compound & symmetry & case & experiment & functional & remark & result \\
\hline
Au2AgSn & Cmcm, orthorhombic & - & - & DFT-LDA & - & density of states within about 0.2 eV of the Fermi energy 0.300 states/eV per atom \\
YCuCoP2 (100) & I-4m2, tetragonal & t_film = 3.9 Å & - & GGA-PBE & doubtful & density of states within about 0.2 eV of the Fermi energy 0.406 states/eV per atom \\
Ta6Mo (001) & C2/m, monoclinic & t_film = 7.2 Å & - & GGA-PBE & - & vacuum work function 3.8 eV \\
MoSeTe & P-3m1, trigonal & nanosheet, thickness of 3 layers & - & rev-vdW-DF2 & - & average electron effective mass 0.60 mₑ \\
LaSbO4 & Pbcn & (001) surface, 7.7 Å film & - & PBE0@PBE & - & ionization potential (IP) 8.0 eV \\
KNaTaNbO6 & Pmmm, orthorhombic & - & - & AM05 & - & computed E_gap 1.8 eV \\
zinc-blende indium bismuthide & - & cadmium incorporated on the indium sublattice, substitution level 1/16 & - & GGA-PBEsol & - & density of states within about 0.4 eV of the Fermi energy 0.152 states/eV per atom \\
InPbI3 & Cmcm & - & - & GGA-PBE & - & mh* (harmonic average over directions) 1.560 mₑ; Γ-point frequency of the computational cell's topmost phonon branch 96.22 cm⁻¹ \\
Li2AgPd & Fm-3m & (110) surface, 6.3 Å film & - & DFT-LDA & - & mean NN distance 2.505 angstrom; film thickness measured between the outermost atomic centers 4.750 angstrom; shortest interatomic distance 2.423 angstrom \\
SrHfZnCd3Sb4 & Pm, monoclinic & - & - & LAK & doubtful: it includes the strain energy of another functional's geometry & formation energy referenced to the P2/m phases of SrHfZn4Sb4 and SrHfCd4Sb4 -4.717 meV/atom \\
ScInAlN3 & Imm2 & (010) surface, 6.7 Å film & - & GGA-PBEsol & - & electron affinity 2.9 eV \\
ordered Mg0.5Zn0.5Te & P3m1, trigonal & - & - & GGA-PBEsol & - & cell length a 4.400 angstrom; c-axis length 7.303 angstrom; mass density 4.677 g/cm³; mean NN distance 2.672 angstrom; mean separation ⟨d⟩ between tellurium and its 4 closest neighbors 2.711 angstrom \\
PbSiGe2 & Cm, monoclinic & - & - & PET-OMAD-S (machine-learned potential) & - & Debye temperature (elastic) 232.8 K \\
TeSe2 & P1, triclinic & - & - & WC & - & computed E_gap 0.5 eV \\
zinc-blende cadmium telluride (110) & F-43m, cubic & t_film = 9.2 Å & - & GGA-PBEsol & - & mean NN distance 2.758 angstrom; film thickness measured between the outermost atomic centers 7.358 angstrom; shortest interatomic distance 2.752 angstrom \\
ordered ZnS0.5Se0.5 & P3m1, trigonal & - & - & r²SCAN & - & cell length a 3.905 angstrom; c-axis length 25.58 angstrom \\
ordered Hf0.5Ti0.5N (110) & P4/mmm, tetragonal & t_film = 4.4 Å & - & GGA-PBEsol & - & vacuum work function 2.7 eV \\
Fe2CoNi (110) & P4/mmm, tetragonal & t_film = 6.1 Å & - & DFT-LDA & - & surface energy per unit area 2.5 J m-2 \\
rutile HfO2 & P42/mnm & (110) surface, 13.8 Å film & - & r²SCAN & - & mean NN distance 2.011 angstrom; film thickness measured between the outermost atomic centers 13.11 angstrom; shortest interatomic distance 1.940 angstrom \\
ordered WSe1.5Te0.5 & - & nanosheet & - & GGA-PBEsol & - & average electron effective mass 0.49 mₑ \\
InCu3O2 & R-3m & Zn substituting for In, 1 in 4 & - & GGA-PBEsol & - & ΔE_sub 0.4 eV \\
AuHO2 & Pmn2_1, orthorhombic & nanosheet, thickness of 3 layers & - & DFT-LDA & doubtful & electron affinity 5.9 eV \\
ordered Ga0.25Al0.75N & Pm, monoclinic & neutral nitrogen vacancy (site 1 of 4), 32-atom host supercell, chemical potentials taken from the elemental phases & - & PET-OMat-S (machine-learned potential) & - & formation energy E_f 4.1 eV \\
cubic rubidium sulfide & - & neutral rubidium vacancy, cell size N_atoms = 24 & - & BLYP & - & total spin magnetic moment of the cell 1 Bohr magnetons; max. atomic spin moment ms 0.137 Bohr magnetons \\
beta-silicon nitride (0001) & P6_3/m, hexagonal & t_film = 7.3 Å & Si3N4 (phase not stated): mean surface energy = 1.8 J/m² (clean powder surface) & GGA-PBE & doubtful: it includes the strain energy of another functional's geometry & surface energy per unit area 2.7 J m-2 \\
wurtzite zinc sulfide (10-10) & P6_3mc, hexagonal & t_film = 13.1 Å & ZnS (zincblende, F-43m): electron affinity = 3.9 eV & WC & - & electron affinity 3.5 eV \\
lautite (CuAsS) & Pnma, orthorhombic & (010) face, t_film = 5.7 Å & - & DFT-LDA & - & computed lowest direct bandgap 0.875 eV \\
WS2 (tungsten disulfide) & - & arsenic incorporated on the sulfur sublattice in a sheet, substitution level 1/24 & - & GGA-PBE & - & vacuum work function 5.5 eV \\
Li3N & P6/mmm & Ni substituting for Li (6-fold site), 1 in 24 & - & DFT-LDA & - & total spin magnetic moment of the cell 1.042 Bohr magnetons; max. atomic spin moment ms 0.694 Bohr magnetons \\
HfNbN2 & Pmma, orthorhombic & neutral niobium-on-hafnium antisite, 32-atom host supercell, chemical potentials taken from the elemental phases & - & GGA-PBE & - & formation energy E_f 0.9 eV \\
NbP (niobium phosphide) & I4_1md, tetragonal & (110) face, t_film = 5.9 Å & - & DFT-LDA & doubtful: it includes the strain energy of another functional's geometry & surface energy per unit area 2.6 J m-2 \\
IrCo2 (001) & C2/c, monoclinic & t_film = 6.3 Å & - & GGA-PBE & - & magnetic moment per atom 1.3 Bohr magnetons per atom \\